[HSE] sapphire (Al₂O₃), complex of O-site C and Al-site La, charge +1, spin 1/2, about C1 symmetry, nucleus: O with 4 Al at 1.83 to 1.97 Å, 2.6 Å from the atom with the most spin (remark: this charge is never the stable one): p-projected spin magnetization within the atom's PAW sphere = 0.032 electrons
[HSE] monoclinic HfO₂, complex of Hf-site In and Hf-site Sc, charge -1, spin 1/2, about C1 symmetry, nucleus: O with 2 Hf at 2.02 to 2.09 Å and 1 In at 2.10 Å, 2.67 Å from the atom with the most spin (remark: a lower, rearranged state exists): p-projected spin magnetization within the atom's PAW sphere = 0.026 electrons